Q: What does ωB97M(2)//PBE0-D3(BJ) give for the gas-phase reaction Hf(CF3)Cl3 → Hf(CF3)Cl2 + Cl (remark: not checked against measurements; a species has a lower, rearranged form)?
A: The DH_298 (bond dissociation enthalpy) is 521.1 kJ mol⁻¹.

Q: What does PBE0-D3(BJ) give for the gas-phase reaction Nb(NtBu)(OH)3 → Nb(NtBu)(OH)2 + OH (remark: not checked against measurements)?
A: The DH_298 (bond dissociation enthalpy) is 482.8 kJ mol⁻¹ and the reaction entropy at 298 K and 1 bar is 181 J/(mol K).

Q: What does CCSD(T)//PBE0-D3(BJ) give for the gas-phase reaction AlCl(OH)2 → Al(OH)2 + Cl (remark: not checked against measurements)?
A: The DH_298 (bond dissociation enthalpy) is 493.7 kJ mol⁻¹.

Q: What does ωB97M-V//PBE0-D3(BJ) give for the gas-phase reaction TaF4Cl → TaF4 + Cl?
A: The DH_298 (bond dissociation enthalpy) is 410.3 kJ mol⁻¹, the ΔG_rxn at 298 K and 1 bar is 370 kJ mol⁻¹, the ΔG_rxn at 500 K and 1 bar is 341 kJ mol⁻¹ and the ΔG_rxn at 700 K and 1 bar is 313 kJ mol⁻¹.

Q: What does PBE0-D3(BJ) give for the gas-phase reaction Se(iBu)Cl → SeCl + iBu?
A: The DH_298 (bond dissociation enthalpy) is 255.9 kJ mol⁻¹ and the reaction entropy at 298 K and 1 bar is 171 J/(mol K).

Q: What does r2SCAN-D4//PBE0-D3(BJ) give for the gas-phase reaction TaCl4(hmds) → TaCl4 + hmds (hmds: bis(trimethylsilyl)amido) (remark: not checked against measurements)?
A: The DH_298 (bond dissociation enthalpy) is 353.9 kJ mol⁻¹.

Task: estimate the ωB97M-V//PBE0-D3(BJ) in PySCF result for the gas-phase reaction AsBr2 → AsBr + Br.
Answer: DH_298 (bond dissociation enthalpy) 246.2 kJ mol⁻¹

Task: estimate the PBE0-D3(BJ) result for the gas-phase reaction ZnEt2 → ZnEt + Et (remark: the same calculation in ωB97M-V missed its lab check).
Answer: DH_298 (bond dissociation enthalpy) 260.3 kJ mol⁻¹ and reaction entropy at 298 K and 1 bar 178 J/(mol K)

Task: estimate the ωB97M-V//PBE0-D3(BJ) result for the gas-phase reaction VCl3(OiPr) → VCl3 + OiPr (remark: not checked against measurements; unsure, as CCSD(T) disagrees).
Answer: DH_298 (bond dissociation enthalpy) 308.9 kJ mol⁻¹, ΔG_rxn at 298 K and 1 bar 255 kJ mol⁻¹, ΔG_rxn at 500 K and 1 bar 216 kJ mol⁻¹ and ΔG_rxn at 700 K and 1 bar 177 kJ mol⁻¹

Task: estimate the ωB97M-V//PBE0-D3(BJ) result for the gas-phase reaction BH2(CF3) → BH2 + CF3 (remark: not checked against measurements).
Answer: DH_298 (bond dissociation enthalpy) 440.6 kJ mol⁻¹, ΔG_rxn at 298 K and 1 bar 395 kJ mol⁻¹, ΔG_rxn at 500 K and 1 bar 364 kJ mol⁻¹ and ΔG_rxn at 700 K and 1 bar 333 kJ mol⁻¹

Task: estimate the r2SCAN-D4//PBE0-D3(BJ) result for the gas-phase reaction ScCl2(NHtBu) → ScCl2 + NHtBu (remark: not checked against measurements).
Answer: DH_298 (bond dissociation enthalpy) 389.5 kJ mol⁻¹

Q: What does ωB97M-V//PBE0-D3(BJ) give for the gas-phase reaction SiH(NMe2)3 → SiH(NMe2)2 + NMe2 (remark: not checked against measurements)?
A: The DH_298 (bond dissociation enthalpy) is 410.5 kJ mol⁻¹, the ΔG_rxn at 298 K and 1 bar is 349 kJ mol⁻¹, the ΔG_rxn at 500 K and 1 bar is 306 kJ mol⁻¹ and the ΔG_rxn at 700 K and 1 bar is 264 kJ mol⁻¹.

Task: estimate the ωB97M(2)//PBE0-D3(BJ) result for the gas-phase reaction YBr → Y + Br (remark: not checked against measurements).
Answer: DH_298 (bond dissociation enthalpy) 444.9 kJ mol⁻¹

Task: estimate the ωB97M(2)//PBE0-D3(BJ) result for the gas-phase reaction Li(NH2) → Li + NH2 (remark: not checked against measurements).
Answer: DH_298 (bond dissociation enthalpy) 301.6 kJ mol⁻¹

Task: estimate the PBE0-D3(BJ) result for the gas-phase reaction AuMe3(PEt3) → AuMe3 + PEt3 (remark: this method missed its lab check).
Answer: DH_298 (bond dissociation enthalpy) 190.6 kJ mol⁻¹ and reaction entropy at 298 K and 1 bar 191 J/(mol K)

Q: What does CCSD(T)//PBE0-D3(BJ) give for the gas-phase reaction SiH2F2 → SiHF2 + H?
A: The DH_298 (bond dissociation enthalpy) is 405.6 kJ mol⁻¹.